## Sn1 Zn2 [Imm2]
DFT (r2SCAN) results
ωp: 6.59 eV
rms band velocity at the Fermi level: 11.1 ×10⁵ m/s
product of electrical resistivity ρ and carrier mean free path λ: 13.3 ×10⁻¹⁶ Ω m²
lowest plasma frequency ωp: 6.10 eV
max. plasma freq.: 7.18 eV
product of bulk resistivity and mean free path (ρ0λ) along the optimal axis: 11.7 ×10⁻¹⁶ Ω m²

## Ni2 Pd1 Zn4 [I4/mmm]
DFT (r2SCAN) results
ωp: 4.63 eV
rms band velocity at the Fermi level: 5.61 ×10⁵ m/s
product of electrical resistivity ρ and carrier mean free path λ: 14.5 ×10⁻¹⁶ Ω m²
lowest plasma frequency ωp: 4.16 eV
max. plasma freq.: 4.85 eV
product of bulk resistivity and mean free path (ρ0λ) along the optimal axis: 13.2 ×10⁻¹⁶ Ω m²

## Al2 Cu1 La1 Zn1 [Imm2]
DFT (r2SCAN) results
ωp: 4.87 eV
rms band velocity at the Fermi level: 6.36 ×10⁵ m/s
product of electrical resistivity ρ and carrier mean free path λ: 13.7 ×10⁻¹⁶ Ω m²
lowest plasma frequency ωp: 4.70 eV
max. plasma freq.: 4.96 eV
product of bulk resistivity and mean free path (ρ0λ) along the optimal axis: 12.7 ×10⁻¹⁶ Ω m²

## Rh1 Si1 Sn1 Y2 [C2/m]
DFT (r2SCAN) results
ωp: 2.31 eV
rms band velocity at the Fermi level: 2.88 ×10⁵ m/s
product of electrical resistivity ρ and carrier mean free path λ: 29.5 ×10⁻¹⁶ Ω m²
lowest plasma frequency ωp: 1.74 eV
max. plasma freq.: 2.55 eV
product of bulk resistivity and mean free path (ρ0λ) along the optimal axis: 24.1 ×10⁻¹⁶ Ω m²

## YPt2Sn2 [P4/nmm]
DFT (r2SCAN) results
ωp: 5.04 eV
rms band velocity at the Fermi level: 6.65 ×10⁵ m/s
product of electrical resistivity ρ and carrier mean free path λ: 13.6 ×10⁻¹⁶ Ω m²
lowest plasma frequency ωp: 4.88 eV
max. plasma freq.: 5.12 eV
product of bulk resistivity and mean free path (ρ0λ) along the optimal axis: 12.9 ×10⁻¹⁶ Ω m²

## Ca1 Rh3 Ti2 [P4/mmm]
DFT (r2SCAN) results
ωp: 3.55 eV
rms band velocity at the Fermi level: 3.52 ×10⁵ m/s
product of electrical resistivity ρ and carrier mean free path λ: 15.3 ×10⁻¹⁶ Ω m²
lowest plasma frequency ωp: 3.08 eV
max. plasma freq.: 4.33 eV
product of bulk resistivity and mean free path (ρ0λ) along the optimal axis: 10.9 ×10⁻¹⁶ Ω m²

## Zn2GaAl6 [C2/m]
DFT (r2SCAN) results
ωp: 9.09 eV
rms band velocity at the Fermi level: 11.9 ×10⁵ m/s
product of electrical resistivity ρ and carrier mean free path λ: 7.55 ×10⁻¹⁶ Ω m²
lowest plasma frequency ωp: 8.63 eV
max. plasma freq.: 9.59 eV
product of bulk resistivity and mean free path (ρ0λ) along the optimal axis: 6.96 ×10⁻¹⁶ Ω m²

## NbMnIr6 [P-6m2]
DFT (r2SCAN) results
ωp: 3.86 eV
rms band velocity at the Fermi level: 3.93 ×10⁵ m/s
product of electrical resistivity ρ and carrier mean free path λ: 14.1 ×10⁻¹⁶ Ω m²
lowest plasma frequency ωp: 3.64 eV
max. plasma freq.: 4.27 eV
product of bulk resistivity and mean free path (ρ0λ) along the optimal axis: 11.7 ×10⁻¹⁶ Ω m²

## Cu5 Mg1 Sc4 [P4/mmm]
DFT (r2SCAN) results
ωp: 4.89 eV
rms band velocity at the Fermi level: 4.98 ×10⁵ m/s
product of electrical resistivity ρ and carrier mean free path λ: 11.0 ×10⁻¹⁶ Ω m²
lowest plasma frequency ωp: 4.59 eV
max. plasma freq.: 5.03 eV
product of bulk resistivity and mean free path (ρ0λ) along the optimal axis: 10.4 ×10⁻¹⁶ Ω m²

## Sc2ZrNbO [P4/mmm]
DFT (r2SCAN) results
ωp: 4.01 eV
rms band velocity at the Fermi level: 4.24 ×10⁵ m/s
product of electrical resistivity ρ and carrier mean free path λ: 13.6 ×10⁻¹⁶ Ω m²
lowest plasma frequency ωp: 3.48 eV
max. plasma freq.: 4.26 eV
product of bulk resistivity and mean free path (ρ0λ) along the optimal axis: 12.5 ×10⁻¹⁶ Ω m²

## Se6 Ta2 Ti1 [C2/m]
r2SCAN+rVV10 results
ωp: 3.78 eV
rms band velocity at the Fermi level: 5.31 ×10⁵ m/s
product of electrical resistivity ρ and carrier mean free path λ: 18.8 ×10⁻¹⁶ Ω m²
lowest plasma frequency ωp: 1.17 eV
max. plasma freq.: 4.70 eV
product of bulk resistivity and mean free path (ρ0λ) along the optimal axis: 11.9 ×10⁻¹⁶ Ω m²

## Mg7 Sr1 Zn5 [Imm2]
DFT (r2SCAN) results
ωp: 4.93 eV
rms band velocity at the Fermi level: 7.30 ×10⁵ m/s
product of electrical resistivity ρ and carrier mean free path λ: 15.9 ×10⁻¹⁶ Ω m²
lowest plasma frequency ωp: 4.49 eV
max. plasma freq.: 5.67 eV
product of bulk resistivity and mean free path (ρ0λ) along the optimal axis: 12.9 ×10⁻¹⁶ Ω m²

## Ca1 Cr4 S8 [R-3m]
DFT (r2SCAN) results
ωp: 0.93 eV
rms band velocity at the Fermi level: 1.17 ×10⁵ m/s
product of electrical resistivity ρ and carrier mean free path λ: 72.7 ×10⁻¹⁶ Ω m²
lowest plasma frequency ωp: 0.74 eV
max. plasma freq.: 1.02 eV
product of bulk resistivity and mean free path (ρ0λ) along the optimal axis: 63.6 ×10⁻¹⁶ Ω m²

## Co2 Ir1 Si1 [F-43m]
DFT (r2SCAN) results
ωp: 5.23 eV
rms band velocity at the Fermi level: 4.46 ×10⁵ m/s
product of electrical resistivity ρ and carrier mean free path λ: 12.5 ×10⁻¹⁶ Ω m²
transport spin polarization Pt: 94 %

## O5 Sb5 Tb9 [P4/n]
DFT (r2SCAN) results
ωp: 2.24 eV
rms band velocity at the Fermi level: 4.34 ×10⁵ m/s
product of electrical resistivity ρ and carrier mean free path λ: 46.5 ×10⁻¹⁶ Ω m²
lowest plasma frequency ωp: 1.08 eV
max. plasma freq.: 2.63 eV
product of bulk resistivity and mean free path (ρ0λ) along the optimal axis: 34.7 ×10⁻¹⁶ Ω m²

## ScTa2Al4 [I4/mmm]
DFT (r2SCAN) results
ωp: 3.91 eV
rms band velocity at the Fermi level: 5.49 ×10⁵ m/s
product of electrical resistivity ρ and carrier mean free path λ: 18.2 ×10⁻¹⁶ Ω m²
lowest plasma frequency ωp: 3.82 eV
max. plasma freq.: 4.10 eV
product of bulk resistivity and mean free path (ρ0λ) along the optimal axis: 17.1 ×10⁻¹⁶ Ω m²

## Ag1 Br4 Po1 [Cccm]
r2SCAN+rVV10 results
ωp: 4.16 eV
rms band velocity at the Fermi level: 11.5 ×10⁵ m/s
product of electrical resistivity ρ and carrier mean free path λ: 32.6 ×10⁻¹⁶ Ω m²
lowest plasma frequency ωp: 0.24 eV
max. plasma freq.: 5.11 eV
product of bulk resistivity and mean free path (ρ0λ) along the optimal axis: 21.6 ×10⁻¹⁶ Ω m²

## Au1 P1 Sn3 [P2_1/m]
r2SCAN+rVV10 results
ωp: 4.79 eV
rms band velocity at the Fermi level: 8.81 ×10⁵ m/s
product of electrical resistivity ρ and carrier mean free path λ: 19.5 ×10⁻¹⁶ Ω m²
lowest plasma frequency ωp: 3.67 eV
max. plasma freq.: 5.98 eV
product of bulk resistivity and mean free path (ρ0λ) along the optimal axis: 12.8 ×10⁻¹⁶ Ω m²

## Ag1 Pt3 [Cmmm]
DFT (r2SCAN) results
ωp: 7.09 eV
rms band velocity at the Fermi level: 6.10 ×10⁵ m/s
product of electrical resistivity ρ and carrier mean free path λ: 6.45 ×10⁻¹⁶ Ω m²
lowest plasma frequency ωp: 6.51 eV
max. plasma freq.: 7.86 eV
product of bulk resistivity and mean free path (ρ0λ) along the optimal axis: 5.45 ×10⁻¹⁶ Ω m²

## Ca2Au2ZnIn3 [Cm]
DFT (r2SCAN) results
ωp: 4.60 eV
rms band velocity at the Fermi level: 7.23 ×10⁵ m/s
product of electrical resistivity ρ and carrier mean free path λ: 18.2 ×10⁻¹⁶ Ω m²
lowest plasma frequency ωp: 4.22 eV
max. plasma freq.: 4.98 eV
product of bulk resistivity and mean free path (ρ0λ) along the optimal axis: 15.7 ×10⁻¹⁶ Ω m²

## Al3 Co2 La5 [Cmcm]
DFT (r2SCAN) results
ωp: 1.79 eV
rms band velocity at the Fermi level: 1.94 ×10⁵ m/s
product of electrical resistivity ρ and carrier mean free path λ: 31.9 ×10⁻¹⁶ Ω m²
lowest plasma frequency ωp: 1.58 eV
max. plasma freq.: 2.01 eV
product of bulk resistivity and mean free path (ρ0λ) along the optimal axis: 26.0 ×10⁻¹⁶ Ω m²

## Ga5 Pd1 Zr1 [P4/mmm]
DFT (r2SCAN) results
ωp: 5.51 eV
rms band velocity at the Fermi level: 7.65 ×10⁵ m/s
product of electrical resistivity ρ and carrier mean free path λ: 13.4 ×10⁻¹⁶ Ω m²
lowest plasma frequency ωp: 4.04 eV
max. plasma freq.: 6.12 eV
product of bulk resistivity and mean free path (ρ0λ) along the optimal axis: 11.2 ×10⁻¹⁶ Ω m²

## Ir4 Rh5 Zn1 [P4/mmm]
DFT (r2SCAN) results
ωp: 6.83 eV
rms band velocity at the Fermi level: 4.89 ×10⁵ m/s
product of electrical resistivity ρ and carrier mean free path λ: 5.64 ×10⁻¹⁶ Ω m²
lowest plasma frequency ωp: 4.90 eV
max. plasma freq.: 7.62 eV
product of bulk resistivity and mean free path (ρ0λ) along the optimal axis: 4.61 ×10⁻¹⁶ Ω m²

## Ga2 La3 Ni2 [Pbcm]
DFT (r2SCAN) results
ωp: 1.75 eV
rms band velocity at the Fermi level: 1.97 ×10⁵ m/s
product of electrical resistivity ρ and carrier mean free path λ: 34.3 ×10⁻¹⁶ Ω m²
lowest plasma frequency ωp: 1.37 eV
max. plasma freq.: 1.95 eV
product of bulk resistivity and mean free path (ρ0λ) along the optimal axis: 28.1 ×10⁻¹⁶ Ω m²

## Ga1 Mg1 Sn2 Sr1 [I-4m2]
DFT (r2SCAN) results
ωp: 4.30 eV
rms band velocity at the Fermi level: 7.41 ×10⁵ m/s
product of electrical resistivity ρ and carrier mean free path λ: 21.5 ×10⁻¹⁶ Ω m²
lowest plasma frequency ωp: 3.49 eV
max. plasma freq.: 5.57 eV
product of bulk resistivity and mean free path (ρ0λ) along the optimal axis: 13.9 ×10⁻¹⁶ Ω m²

## Al1 Ba1 Ge1 [P6_3/mmc]
DFT (r2SCAN) results
ωp: 3.31 eV
rms band velocity at the Fermi level: 5.09 ×10⁵ m/s
product of electrical resistivity ρ and carrier mean free path λ: 23.3 ×10⁻¹⁶ Ω m²
lowest plasma frequency ωp: 2.15 eV
max. plasma freq.: 3.75 eV
product of bulk resistivity and mean free path (ρ0λ) along the optimal axis: 18.2 ×10⁻¹⁶ Ω m²

## Sb3 Se1 Zr5 [P6_3/mcm]
DFT (r2SCAN) results
ωp: 3.02 eV
rms band velocity at the Fermi level: 3.45 ×10⁵ m/s
product of electrical resistivity ρ and carrier mean free path λ: 20.3 ×10⁻¹⁶ Ω m²
lowest plasma frequency ωp: 2.68 eV
max. plasma freq.: 3.61 eV
product of bulk resistivity and mean free path (ρ0λ) along the optimal axis: 14.3 ×10⁻¹⁶ Ω m²

## Ba1 Ni2 Si1 [Pmmn]
DFT (r2SCAN) results
ωp: 3.57 eV
rms band velocity at the Fermi level: 4.87 ×10⁵ m/s
product of electrical resistivity ρ and carrier mean free path λ: 20.3 ×10⁻¹⁶ Ω m²
lowest plasma frequency ωp: 1.45 eV
max. plasma freq.: 4.30 eV
product of bulk resistivity and mean free path (ρ0λ) along the optimal axis: 14.0 ×10⁻¹⁶ Ω m²

## filled skutterudite LaOs4Sb12
DFT (r2SCAN) results
ωp: 1.84 eV
rms band velocity at the Fermi level: 2.23 ×10⁵ m/s
product of electrical resistivity ρ and carrier mean free path λ: 38.0 ×10⁻¹⁶ Ω m²

## VCr3Mn4 [Pmmm]
DFT (r2SCAN) results
ωp: 4.31 eV
rms band velocity at the Fermi level: 4.73 ×10⁵ m/s
product of electrical resistivity ρ and carrier mean free path λ: 13.5 ×10⁻¹⁶ Ω m²
lowest plasma frequency ωp: 3.81 eV
max. plasma freq.: 5.08 eV
product of bulk resistivity and mean free path (ρ0λ) along the optimal axis: 9.39 ×10⁻¹⁶ Ω m²

## Hf1 Ti2 [Cmcm]
DFT (r2SCAN) results
ωp: 3.35 eV
rms band velocity at the Fermi level: 3.11 ×10⁵ m/s
product of electrical resistivity ρ and carrier mean free path λ: 14.8 ×10⁻¹⁶ Ω m²
lowest plasma frequency ωp: 2.38 eV
max. plasma freq.: 3.80 eV
product of bulk resistivity and mean free path (ρ0λ) along the optimal axis: 11.1 ×10⁻¹⁶ Ω m²

## Ge1 Ir5 Ti2 [Pbam]
DFT (r2SCAN) results
ωp: 2.45 eV
rms band velocity at the Fermi level: 2.98 ×10⁵ m/s
product of electrical resistivity ρ and carrier mean free path λ: 26.5 ×10⁻¹⁶ Ω m²
lowest plasma frequency ωp: 2.05 eV
max. plasma freq.: 2.98 eV
product of bulk resistivity and mean free path (ρ0λ) along the optimal axis: 18.6 ×10⁻¹⁶ Ω m²